First-principles data

Si4Ti2VZr (Pmmm, #47) was studied in PET-OMAD-S (machine-learned potential) (remark: without LO-TO splitting), where its top optical phonon equals 403 cm-1.